We ran DFT-r2SCAN on CrNiB3 (space group Cmcm) and found that its largest atomic moment is 1.75 μB, its magnetisation is 0.00 T, its size of the spin polarisation at Fermi level is 0.00 % and its lead of parallel spins over the best other order is -80.7 meV per magnetic atom.
When Ti4Sb3Te (space group P63/mmc) is calculated with DFT-r2SCAN, the shear modulus is 48 GPa and the Young's modulus is 121 GPa.
When Zr8C6Sb5 (space group #10) is calculated with DFT-r2SCAN, the volume is 19.2 Å³ per atom.
When the (14-50) facet of Y6Pt7Ag (space group #148) is calculated with DFT-r2SCAN, the work function is 3.50 eV.
When the (1 1 0) facet of K2HgCdF6 (space group #14) is calculated with r²SCAN+rVV10, the surface energy is 0.52 J/m².
When BiSbTe4 (space group #10) is calculated with r²SCAN+rVV10, the volume is 33.0 Å³ per atom.
We ran r²SCAN+rVV10 on Hf5Te6 (space group #164) and found that its density is 10.06 g/cm³, its cohesive energy is 5.19 eV/atom and its states at Fermi level is 0.431 per eV per atom.
We ran DFT-PBEsol on HfN (space group #194) and found that its shear modulus is 173 GPa and its Young's modulus is 431 GPa. As measured, HfN (cubic, Fm-3m) has a shear modulus of 202 GPa. As measured, HfN (rock salt, Fm-3m) has a Young's modulus of 498 GPa (orientation average from single-crystal elastic constants).
When Na2TiAs2 (space group #72) is calculated with DFT-PBEsol, the density is 3.22 g/cm³ and the energy above competing phases is 121 meV/atom.
We ran r²SCAN (on a learned potential's structures, which DFT didn't relax again where its forces were small, with any size correction from that potential's own relaxations) on Sn3Ta4O16 (space group #217) (ion: H, by: interstitial, directions: 3) and found that its migration barrier for interstitial H in all three directions is 0.76 eV.
When α-Ga2O3 is calculated with DFT-HSE06, the calculated least direct gap is 4.87 eV. When it is measured, the smallest direct gap is 5.3 eV (α (corundum)).
We ran r²SCAN+rVV10 on Li16Zn8Al16Se39 (space group P1) and found that its bulk modulus is 42 GPa.